Relaxed structures from a DFT study of a neutral Te atom on Si's site in H-covered Si(001)-2×1, strained by −3.0% in its plane

They can include metastable forms and reference structures, such as a clean host or a free molecule. Learned potentials proposed many of the starting structures, and made any amorphous part.

A slab (H48Si223Te), relaxed in r2SCAN+rVV10 with the first 64 atoms held:
272
Lattice="14.9135 0 0 0 14.9135 0 0 0 32.5" pbc="T T F"
H 1.111 1.864 6
H 2.618 1.864 6
H 4.839 1.864 6
H 6.346 1.864 6
H 8.568 1.864 6
H 10.074 1.864 6
H 12.296 1.864 6
H 13.803 1.864 6
H 1.111 5.593 6
H 2.618 5.593 6
H 4.839 5.593 6
H 6.346 5.593 6
H 8.568 5.593 6
H 10.074 5.593 6
H 12.296 5.593 6
H 13.803 5.593 6
H 1.111 9.321 6
H 2.618 9.321 6
H 4.839 9.321 6
H 6.346 9.321 6
H 8.568 9.321 6
H 10.074 9.321 6
H 12.296 9.321 6
H 13.803 9.321 6
H 1.111 13.049 6
H 2.618 13.049 6
H 4.839 13.049 6
H 6.346 13.049 6
H 8.568 13.049 6
H 10.074 13.049 6
H 12.296 13.049 6
H 13.803 13.049 6
Si 0 1.864 6.993
Si 3.728 1.864 6.993
Si 7.457 1.864 6.993
Si 11.185 1.864 6.993
Si 0 5.593 6.993
Si 3.728 5.593 6.993
Si 7.457 5.593 6.993
Si 11.185 5.593 6.993
Si 0 9.321 6.993
Si 3.728 9.321 6.993
Si 7.457 9.321 6.993
Si 11.185 9.321 6.993
Si 0 13.049 6.993
Si 3.728 13.049 6.993
Si 7.457 13.049 6.993
Si 11.185 13.049 6.993
Si 0 0 8.38
Si 3.728 0 8.38
Si 7.457 0 8.38
Si 11.185 0 8.38
Si 0 3.728 8.38
Si 3.728 3.728 8.38
Si 7.457 3.728 8.38
Si 11.185 3.728 8.38
Si 0 7.457 8.38
Si 3.728 7.457 8.38
Si 7.457 7.457 8.38
Si 11.185 7.457 8.38
Si 0 11.185 8.38
Si 3.728 11.185 8.38
Si 7.457 11.185 8.38
Si 11.185 11.185 8.38
Si 1.864 -0.001 9.766
Si 5.593 0 9.77
Si 9.321 0 9.766
Si 13.049 0.003 9.766
Si 1.864 3.727 9.766
Si 5.593 3.728 9.77
Si 9.321 3.728 9.766
Si 13.049 3.728 9.77
Si 1.864 7.457 9.766
Si 5.593 7.456 9.77
Si 9.321 7.457 9.766
Si 13.049 7.458 9.77
Si 1.864 11.185 9.766
Si 5.593 11.185 9.77
Si 9.321 11.186 9.766
Si 13.049 11.184 9.768
Si 13.048 13.053 11.15
Si 1.864 1.863 11.153
Si 5.593 1.864 11.161
Si 9.322 1.863 11.153
Si 13.05 1.864 11.16
Si 1.863 5.592 11.152
Si 5.593 5.592 11.161
Si 9.322 5.592 11.152
Si 13.049 5.592 11.158
Si 1.864 9.321 11.153
Si 5.593 9.32 11.161
Si 9.322 9.321 11.153
Si 13.049 9.322 11.16
Si 1.864 13.049 11.155
Si 5.593 13.049 11.16
Si 9.321 13.05 11.154
Si 0.005 1.863 12.546
Si 3.724 1.862 12.547
Si 7.463 1.864 12.547
Si 11.182 1.861 12.546
Si 0.003 5.593 12.545
Si 3.723 5.591 12.546
Si 7.463 5.592 12.545
Si 11.182 5.59 12.545
Si 0.003 9.323 12.545
Si 3.724 9.32 12.546
Si 7.463 9.321 12.547
Si 11.18 9.32 12.547
Si 3.726 13.048 12.548
Si 11.185 13.05 12.54
Si 7.461 13.05 12.548
Si 14.91 13.053 12.538
Si 7.466 0.001 13.938
Si 0.007 3.728 13.934
Si 3.72 3.727 13.935
Si 7.469 3.729 13.935
Si 11.179 3.726 13.935
Si 0.006 7.458 13.933
Si 3.719 7.455 13.935
Si 7.468 7.456 13.935
Si 11.178 7.454 13.935
Si 0 11.193 13.928
Si 3.723 11.182 13.936
Si 7.465 11.185 13.936
Si 11.181 11.189 13.932
Si 0.006 14.911 13.935
Si 3.723 14.912 13.938
Si 11.18 14.909 13.935
Si 5.595 -0.001 15.315
Si 13.049 0 15.312
Si 1.862 3.727 15.338
Si 5.594 3.727 15.306
Si 9.325 3.725 15.341
Si 13.05 3.726 15.31
Si 1.86 7.46 15.336
Si 5.594 7.456 15.305
Si 9.324 7.455 15.34
Si 13.049 7.453 15.309
Si 1.856 11.199 15.325
Si 5.595 11.181 15.314
Si 9.327 11.193 15.333
Si 13.048 11.178 15.312
Si 1.863 14.908 15.337
Si 9.325 14.907 15.34
Si 1.858 1.859 16.729
Si 5.597 1.868 16.697
Si 9.332 1.857 16.733
Si 13.049 1.866 16.698
Si 1.859 5.594 16.73
Si 5.595 5.591 16.688
Si 9.327 5.588 16.737
Si 13.049 5.589 16.693
Si 1.847 9.338 16.712
Si 5.595 9.314 16.696
Si 9.334 9.327 16.721
Si 13.046 9.311 16.698
Si 1.874 13.05 16.74
Si 5.596 13.047 16.699
Si 9.319 13.047 16.743
Si 13.051 13.045 16.689
Si 7.444 1.847 18.103
Si 3.748 1.857 18.098
Si 11.211 1.865 18.116
Si 14.891 1.861 18.109
Si 3.749 5.596 18.093
Si 7.436 5.585 18.102
Si 11.21 5.588 18.113
Si 14.89 5.587 18.107
Si 3.731 9.347 18.076
Si 7.451 9.327 18.092
Si 11.206 9.308 18.115
Si 14.89 9.312 18.106
Si 7.431 13.043 18.121
Si 11.211 13.044 18.103
Si 14.895 13.041 18.097
Si 3.761 13.054 18.119
Si 3.712 7.48 19.443
Si 3.783 0.01 19.51
Si 3.734 3.73 19.474
Si 7.461 3.719 19.481
Si 11.222 3.731 19.513
Si 14.876 3.726 19.503
Si 11.215 7.442 19.514
Si 14.873 7.447 19.502
Si 7.464 7.46 19.466
Si 3.776 11.182 19.503
Si 7.415 11.171 19.506
Si 11.226 11.18 19.493
Si 14.879 11.179 19.489
Si 7.421 14.911 19.512
Si 11.23 14.907 19.494
Si 14.883 14.902 19.488
Si 5.594 3.518 20.829
Si 1.863 3.723 20.827
Si 9.326 3.727 20.847
Si 1.862 7.449 20.823
Si 9.318 7.429 20.849
Si 5.575 7.718 20.753
Si 1.867 11.179 20.803
Si 9.324 11.171 20.808
Si 1.87 14.907 20.805
Si 9.33 14.904 20.813
Si 13.055 11.184 20.949
Si 13.059 14.891 20.948
Si 5.603 0.007 20.989
Si 13.054 3.72 20.97
Si 13.048 7.448 20.968
Si 5.596 11.181 20.98
Si 9.338 1.848 22.186
Si 1.87 1.852 22.175
Si 1.859 5.586 22.194
Si 9.33 5.574 22.244
Si 1.868 9.318 22.172
Si 9.327 9.311 22.18
Si 1.869 13.042 22.164
Si 9.327 13.035 22.167
Si 13.063 1.835 22.359
Si 13.055 5.584 22.389
Si 5.598 9.335 22.426
Si 13.056 9.326 22.365
Si 5.599 13.048 22.402
Si 13.056 13.037 22.379
Si 5.612 1.847 22.454
Te 5.627 5.615 22.496
Si 0.081 1.84 23.663
Si 3.63 1.846 23.702
Si 11.137 1.825 23.667
Si 7.587 1.851 23.722
Si 0.081 5.586 23.695
Si 11.132 5.575 23.718
Si 0.08 9.329 23.663
Si 3.632 9.309 23.696
Si 7.565 9.296 23.703
Si 11.121 9.322 23.665
Si 0.092 13.041 23.667
Si 3.64 13.037 23.676
Si 7.557 13.033 23.68
Si 11.107 13.029 23.667
Si 3.444 5.571 23.895
Si 7.775 5.551 23.991
Si 0.663 11.184 24.939
Si 3.055 11.182 24.948
Si 8.138 11.175 24.949
Si 10.531 11.173 24.942
Si 0.658 14.899 24.941
Si 10.548 14.885 24.943
Si 2.986 3.632 25.048
Si 0.601 3.694 24.958
Si 10.644 3.671 24.978
Si 0.608 7.474 24.956
Si 2.996 7.519 25.04
Si 10.608 7.473 24.971
Si 3.05 14.887 24.952
Si 8.157 14.879 24.957
Si 8.265 3.603 25.104
Si 8.226 7.529 25.076
H 11.286 3.661 26.326
H 14.9 3.695 26.319
H 0.001 7.479 26.319
H 11.227 7.489 26.329
H 0.077 11.181 26.312
H 3.633 11.18 26.324
H 7.563 11.177 26.326
H 11.116 11.17 26.315
H 0.07 14.906 26.313
H 3.629 14.893 26.328
H 7.582 14.884 26.334
H 11.138 14.885 26.315
H 3.556 3.628 26.426
H 3.564 7.533 26.418
H 7.711 3.561 26.487
H 7.676 7.58 26.461

A slab (H48Si223Te), relaxed in r2SCAN+rVV10 with the first 64 atoms held:
272
Lattice="14.9135 0 0 0 14.9135 0 0 0 32.5" pbc="T T F"
H 1.111 1.864 6
H 2.618 1.864 6
H 4.839 1.864 6
H 6.346 1.864 6
H 8.568 1.864 6
H 10.074 1.864 6
H 12.296 1.864 6
H 13.803 1.864 6
H 1.111 5.593 6
H 2.618 5.593 6
H 4.839 5.593 6
H 6.346 5.593 6
H 8.568 5.593 6
H 10.074 5.593 6
H 12.296 5.593 6
H 13.803 5.593 6
H 1.111 9.321 6
H 2.618 9.321 6
H 4.839 9.321 6
H 6.346 9.321 6
H 8.568 9.321 6
H 10.074 9.321 6
H 12.296 9.321 6
H 13.803 9.321 6
H 1.111 13.049 6
H 2.618 13.049 6
H 4.839 13.049 6
H 6.346 13.049 6
H 8.568 13.049 6
H 10.074 13.049 6
H 12.296 13.049 6
H 13.803 13.049 6
Si 0 1.864 6.993
Si 3.728 1.864 6.993
Si 7.457 1.864 6.993
Si 11.185 1.864 6.993
Si 0 5.593 6.993
Si 3.728 5.593 6.993
Si 7.457 5.593 6.993
Si 11.185 5.593 6.993
Si 0 9.321 6.993
Si 3.728 9.321 6.993
Si 7.457 9.321 6.993
Si 11.185 9.321 6.993
Si 0 13.049 6.993
Si 3.728 13.049 6.993
Si 7.457 13.049 6.993
Si 11.185 13.049 6.993
Si 0 0 8.38
Si 3.728 0 8.38
Si 7.457 0 8.38
Si 11.185 0 8.38
Si 0 3.728 8.38
Si 3.728 3.728 8.38
Si 7.457 3.728 8.38
Si 11.185 3.728 8.38
Si 0 7.457 8.38
Si 3.728 7.457 8.38
Si 7.457 7.457 8.38
Si 11.185 7.457 8.38
Si 0 11.185 8.38
Si 3.728 11.185 8.38
Si 7.457 11.185 8.38
Si 11.185 11.185 8.38
Si 1.864 0.001 9.763
Si 5.593 -0.001 9.771
Si 9.321 0 9.765
Si 13.049 0 9.771
Si 1.864 3.728 9.765
Si 5.593 3.728 9.771
Si 9.321 3.728 9.765
Si 13.05 3.728 9.771
Si 1.864 7.457 9.765
Si 5.592 7.457 9.771
Si 9.321 7.457 9.765
Si 13.049 7.457 9.771
Si 1.864 11.184 9.763
Si 5.593 11.185 9.771
Si 9.321 11.185 9.765
Si 13.049 11.186 9.771
Si 1.864 5.593 11.149
Si 1.864 13.049 11.143
Si 1.865 1.864 11.15
Si 5.592 1.864 11.162
Si 9.321 1.864 11.152
Si 13.05 1.864 11.162
Si 5.591 5.593 11.161
Si 9.321 5.593 11.152
Si 13.051 5.592 11.161
Si 1.864 9.321 11.15
Si 5.591 9.321 11.162
Si 9.321 9.321 11.152
Si 13.05 9.321 11.162
Si 5.593 13.048 11.162
Si 9.321 13.049 11.151
Si 13.049 13.05 11.162
Si 0.008 1.864 12.546
Si 3.722 1.863 12.546
Si 7.463 1.864 12.547
Si 11.179 1.863 12.547
Si 0.008 5.592 12.546
Si 3.72 5.593 12.546
Si 7.462 5.594 12.545
Si 11.18 5.591 12.545
Si 0.006 9.322 12.546
Si 3.72 9.321 12.546
Si 7.462 9.322 12.547
Si 11.179 9.321 12.547
Si 0.01 13.05 12.54
Si 3.719 13.049 12.54
Si 7.464 13.05 12.546
Si 11.178 13.049 12.546
Si 7.469 0 13.937
Si 11.174 -0.001 13.937
Si 0.013 3.728 13.936
Si 3.715 3.728 13.935
Si 7.467 3.73 13.934
Si 11.176 3.728 13.935
Si 0.013 7.457 13.935
Si 3.715 7.457 13.936
Si 7.466 7.457 13.935
Si 11.175 7.455 13.934
Si 0.014 11.189 13.933
Si 3.713 11.188 13.932
Si 7.468 11.186 13.937
Si 11.173 11.185 13.937
Si 0.015 14.911 13.932
Si 3.715 14.909 13.933
Si 1.865 0.001 15.346
Si 9.322 0 15.349
Si 1.865 3.729 15.349
Si 5.59 3.729 15.301
Si 9.321 3.727 15.342
Si 13.052 3.725 15.301
Si 1.863 7.456 15.349
Si 5.59 7.46 15.301
Si 9.321 7.458 15.342
Si 13.051 7.456 15.301
Si 1.863 11.184 15.346
Si 5.588 11.193 15.297
Si 9.32 11.184 15.349
Si 13.052 11.19 15.298
Si 5.59 14.909 15.298
Si 13.054 14.906 15.298
Si 1.866 1.864 16.745
Si 5.584 1.86 16.675
Si 9.322 1.868 16.747
Si 13.06 1.855 16.676
Si 1.864 5.592 16.746
Si 5.585 5.595 16.681
Si 9.321 5.593 16.74
Si 13.057 5.59 16.681
Si 1.863 9.321 16.745
Si 5.582 9.33 16.675
Si 9.32 9.317 16.747
Si 13.058 9.325 16.675
Si 1.864 13.049 16.741
Si 9.321 13.049 16.749
Si 13.051 13.048 16.688
Si 5.591 13.05 16.688
Si 7.419 1.85 18.098
Si 3.761 1.868 18.108
Si 11.226 1.851 18.096
Si 14.885 1.86 18.107
Si 3.759 5.596 18.111
Si 7.423 5.591 18.097
Si 11.219 5.594 18.097
Si 14.883 5.589 18.111
Si 3.757 9.325 18.107
Si 7.416 9.334 18.096
Si 11.223 9.335 18.098
Si 14.881 9.317 18.108
Si 7.425 13.048 18.11
Si 14.886 13.045 18.105
Si 3.756 13.053 18.105
Si 11.217 13.05 18.11
Si 3.772 0.002 19.497
Si 11.236 0.001 19.503
Si 3.777 3.733 19.503
Si 7.367 3.723 19.472
Si 11.285 3.726 19.468
Si 14.87 3.724 19.5
Si 3.772 7.461 19.5
Si 7.357 7.459 19.467
Si 11.276 7.462 19.472
Si 14.865 7.452 19.503
Si 3.771 11.19 19.496
Si 7.406 11.184 19.503
Si 11.232 11.187 19.504
Si 14.87 11.182 19.497
Si 7.41 14.912 19.504
Si 14.871 14.909 19.496
Si 9.328 3.508 20.637
Si 9.313 7.677 20.635
Si 1.864 0 20.802
Si 1.867 3.725 20.803
Si 1.862 7.459 20.802
Si 1.864 11.185 20.802
Si 9.319 11.198 20.801
Si 9.323 14.901 20.801
Si 5.589 3.729 20.99
Si 13.057 3.728 20.987
Si 5.585 7.457 20.987
Si 13.053 7.456 20.99
Si 5.586 11.192 20.972
Si 13.053 11.188 20.973
Si 5.589 14.91 20.973
Si 13.056 14.907 20.973
Si 9.328 1.825 22.193
Si 1.865 1.862 22.163
Si 1.865 5.592 22.155
Te 9.324 5.593 22.224
Si 1.864 9.322 22.163
Si 9.315 9.359 22.193
Si 1.864 13.049 22.163
Si 9.321 13.049 22.176
Si 5.586 1.858 22.396
Si 13.06 1.856 22.394
Si 5.587 5.595 22.415
Si 13.056 5.589 22.416
Si 5.582 9.328 22.394
Si 13.056 9.326 22.396
Si 13.055 13.048 22.399
Si 5.587 13.05 22.398
Si 11.111 1.849 23.685
Si 0.098 1.864 23.68
Si 3.633 1.86 23.679
Si 7.542 1.858 23.68
Si 0.103 5.594 23.684
Si 3.626 5.59 23.684
Si 0.096 9.325 23.679
Si 3.631 9.321 23.679
Si 7.532 9.335 23.684
Si 11.101 9.326 23.68
Si 3.633 13.048 23.678
Si 11.1 13.043 23.679
Si 0.096 13.05 23.678
Si 7.542 13.055 23.679
Si 7.345 5.597 23.978
Si 11.302 5.587 23.983
Si 0.668 0 24.946
Si 8.131 -0.001 24.947
Si 0.668 3.726 24.947
Si 3.061 3.723 24.947
Si 0.668 7.462 24.947
Si 3.062 7.458 24.947
Si 0.669 11.188 24.946
Si 3.061 11.185 24.945
Si 8.121 11.195 24.949
Si 10.512 11.185 24.947
Si 3.06 14.91 24.946
Si 10.521 14.902 24.949
Si 8.134 3.662 25.016
Si 10.52 3.652 25.022
Si 8.123 7.532 25.02
Si 10.509 7.522 25.017
H 0.084 0.003 26.319
H 7.547 0.019 26.321
H 11.102 -0.001 26.324
H 0.083 3.732 26.321
H 3.645 3.724 26.321
H 0.085 7.46 26.321
H 3.647 7.453 26.321
H 0.085 11.186 26.32
H 3.646 11.181 26.319
H 7.54 11.185 26.324
H 11.095 11.166 26.321
H 3.644 14.912 26.32
H 7.584 3.586 26.402
H 11.066 3.572 26.409
H 7.575 7.609 26.407
H 11.057 7.601 26.403

A slab (H48Si223Te), relaxed in r2SCAN+rVV10 with the first 64 atoms held:
272
Lattice="14.9135 0 0 0 14.9135 0 0 0 32.5" pbc="T T F"
H 1.111 1.864 6
H 2.618 1.864 6
H 4.839 1.864 6
H 6.346 1.864 6
H 8.568 1.864 6
H 10.074 1.864 6
H 12.296 1.864 6
H 13.803 1.864 6
H 1.111 5.593 6
H 2.618 5.593 6
H 4.839 5.593 6
H 6.346 5.593 6
H 8.568 5.593 6
H 10.074 5.593 6
H 12.296 5.593 6
H 13.803 5.593 6
H 1.111 9.321 6
H 2.618 9.321 6
H 4.839 9.321 6
H 6.346 9.321 6
H 8.568 9.321 6
H 10.074 9.321 6
H 12.296 9.321 6
H 13.803 9.321 6
H 1.111 13.049 6
H 2.618 13.049 6
H 4.839 13.049 6
H 6.346 13.049 6
H 8.568 13.049 6
H 10.074 13.049 6
H 12.296 13.049 6
H 13.803 13.049 6
Si 0 1.864 6.993
Si 3.728 1.864 6.993
Si 7.457 1.864 6.993
Si 11.185 1.864 6.993
Si 0 5.593 6.993
Si 3.728 5.593 6.993
Si 7.457 5.593 6.993
Si 11.185 5.593 6.993
Si 0 9.321 6.993
Si 3.728 9.321 6.993
Si 7.457 9.321 6.993
Si 11.185 9.321 6.993
Si 0 13.049 6.993
Si 3.728 13.049 6.993
Si 7.457 13.049 6.993
Si 11.185 13.049 6.993
Si 0 0 8.38
Si 3.728 0 8.38
Si 7.457 0 8.38
Si 11.185 0 8.38
Si 0 3.728 8.38
Si 3.728 3.728 8.38
Si 7.457 3.728 8.38
Si 11.185 3.728 8.38
Si 0 7.457 8.38
Si 3.728 7.457 8.38
Si 7.457 7.457 8.38
Si 11.185 7.457 8.38
Si 0 11.185 8.38
Si 3.728 11.185 8.38
Si 7.457 11.185 8.38
Si 11.185 11.185 8.38
Si 1.865 0.001 9.764
Si 5.592 0 9.771
Si 9.32 0 9.765
Si 13.05 0 9.772
Si 1.864 3.728 9.764
Si 5.592 3.728 9.771
Si 9.321 3.728 9.765
Si 13.05 3.728 9.772
Si 1.864 7.457 9.764
Si 5.592 7.457 9.771
Si 9.321 7.457 9.765
Si 13.05 7.457 9.772
Si 1.865 11.184 9.763
Si 5.592 11.185 9.771
Si 9.32 11.185 9.765
Si 13.05 11.186 9.772
Si 1.865 5.593 11.149
Si 9.319 5.593 11.15
Si 1.866 13.049 11.146
Si 1.866 1.864 11.15
Si 5.591 1.864 11.162
Si 9.32 1.864 11.151
Si 13.05 1.864 11.163
Si 5.591 5.593 11.162
Si 13.051 5.593 11.163
Si 1.866 9.321 11.15
Si 5.591 9.321 11.162
Si 9.32 9.321 11.151
Si 13.05 9.321 11.163
Si 5.591 13.049 11.163
Si 9.318 13.049 11.15
Si 13.052 13.049 11.165
Si 0.009 1.863 12.545
Si 3.721 1.865 12.548
Si 7.461 1.863 12.545
Si 11.177 1.863 12.545
Si 0.01 5.592 12.545
Si 3.72 5.593 12.546
Si 7.462 5.593 12.545
Si 11.178 5.593 12.543
Si 0.009 9.322 12.545
Si 3.721 9.321 12.547
Si 7.462 9.322 12.545
Si 11.177 9.323 12.545
Si 0.015 13.049 12.545
Si 3.719 13.049 12.545
Si 7.461 13.049 12.547
Si 11.177 13.05 12.542
Si 0.021 -0.001 13.935
Si 3.713 -0.001 13.936
Si 7.463 0 13.936
Si 0.019 3.727 13.933
Si 3.716 3.729 13.937
Si 7.463 3.728 13.934
Si 11.173 3.729 13.932
Si 0.019 7.457 13.934
Si 3.716 7.456 13.937
Si 7.463 7.457 13.934
Si 11.173 7.457 13.932
Si 0.021 11.186 13.935
Si 3.713 11.186 13.935
Si 7.463 11.185 13.937
Si 11.172 11.188 13.933
Si 11.172 14.912 13.933
Si 5.59 3.73 15.306
Si 9.318 3.726 15.342
Si 13.053 3.725 15.292
Si 5.591 7.456 15.306
Si 9.318 7.459 15.342
Si 13.053 7.46 15.292
Si 5.586 11.187 15.304
Si 9.318 11.188 15.345
Si 13.053 11.194 15.291
Si 5.586 14.911 15.304
Si 9.317 14.911 15.345
Si 13.053 14.904 15.291
Si 1.868 0.005 15.358
Si 1.867 3.729 15.354
Si 1.867 7.456 15.354
Si 1.868 11.18 15.358
Si 5.576 1.862 16.684
Si 9.314 1.863 16.74
Si 13.06 1.854 16.664
Si 5.587 5.593 16.691
Si 9.312 5.593 16.736
Si 13.065 5.593 16.666
Si 5.576 9.323 16.684
Si 9.314 9.322 16.74
Si 13.06 9.331 16.664
Si 5.586 13.049 16.688
Si 9.312 13.05 16.747
Si 13.048 13.049 16.685
Si 1.874 1.871 16.761
Si 1.872 5.593 16.754
Si 1.874 9.314 16.761
Si 1.864 13.049 16.75
Si 11.225 1.843 18.075
Si 3.766 1.883 18.136
Si 7.412 1.852 18.094
Si 14.879 1.861 18.102
Si 3.763 5.593 18.125
Si 7.424 5.593 18.107
Si 11.223 5.593 18.068
Si 14.884 5.593 18.104
Si 3.766 9.302 18.136
Si 7.412 9.333 18.094
Si 11.225 9.341 18.075
Si 14.879 9.324 18.101
Si 3.756 13.049 18.113
Si 7.417 13.049 18.111
Si 11.21 13.05 18.1
Si 14.88 13.049 18.107
Si 11.289 3.72 19.439
Si 11.288 7.464 19.44
Si 3.771 0.003 19.502
Si 7.394 0.001 19.501
Si 11.224 -0.001 19.491
Si 14.863 0 19.496
Si 3.803 3.75 19.542
Si 7.365 3.716 19.484
Si 14.877 3.726 19.489
Si 3.802 7.436 19.542
Si 7.364 7.469 19.485
Si 14.877 7.459 19.489
Si 3.771 11.183 19.503
Si 7.394 11.184 19.501
Si 11.225 11.187 19.491
Si 14.864 11.184 19.496
Si 9.349 3.59 20.649
Si 9.348 7.594 20.651
Si 1.859 0.004 20.801
Si 9.311 -0.001 20.792
Si 1.862 3.734 20.805
Si 1.861 7.451 20.805
Si 1.859 11.181 20.801
Si 9.312 11.186 20.791
Si 5.581 0.008 20.986
Si 13.057 3.718 20.966
Si 13.056 7.468 20.967
Si 5.581 11.178 20.987
Si 13.04 11.188 20.966
Si 13.04 14.911 20.966
Si 5.615 3.779 21.052
Si 5.614 7.407 21.052
Si 1.858 1.868 22.161
Si 9.306 1.857 22.166
Si 1.803 5.593 22.166
Te 9.033 5.591 22.175
Si 1.859 9.317 22.161
Si 9.307 9.328 22.166
Si 1.857 13.05 22.154
Si 9.311 13.049 22.154
Si 5.579 1.874 22.408
Si 13.034 1.858 22.388
Si 13.005 5.593 22.367
Si 5.579 9.313 22.409
Si 13.035 9.327 22.388
Si 5.583 13.05 22.396
Si 13.039 13.05 22.388
Si 5.659 5.593 22.579
Si 0.077 1.862 23.66
Si 3.617 1.881 23.69
Si 7.537 1.929 23.678
Si 11.079 1.884 23.671
Si 0.03 5.593 23.68
Si 3.587 5.593 23.663
Si 11.087 5.593 23.713
Si 0.077 9.324 23.66
Si 3.617 9.304 23.69
Si 7.537 9.258 23.678
Si 11.079 9.303 23.671
Si 0.083 13.049 23.663
Si 3.623 13.05 23.672
Si 7.541 13.05 23.668
Si 11.082 13.05 23.666
Si 6.595 5.594 24.8
Si 0.652 0 24.929
Si 3.046 0.003 24.935
Si 8.111 0.028 24.908
Si 10.502 0.008 24.923
Si 0.623 3.723 24.934
Si 3.016 3.747 24.95
Si 10.433 3.727 24.938
Si 0.623 7.462 24.934
Si 10.433 7.459 24.938
Si 0.652 11.185 24.929
Si 3.046 11.183 24.935
Si 8.11 11.159 24.909
Si 10.502 11.178 24.923
Si 3.017 7.438 24.951
Si 8.028 3.732 25.101
Si 8.029 7.455 25.1
H 0.062 -0.001 26.3
H 7.535 0.031 26.284
H 11.083 0.015 26.296
H 0.021 3.707 26.3
H 3.57 3.743 26.333
H 11.103 3.791 26.272
H 3.572 7.442 26.333
H 11.103 7.395 26.272
H 0.021 7.478 26.3
H 0.063 11.186 26.3
H 3.618 11.193 26.313
H 7.534 11.155 26.285
H 11.083 11.171 26.297
H 3.618 14.907 26.313
H 7.799 3.206 26.484
H 7.799 7.98 26.484
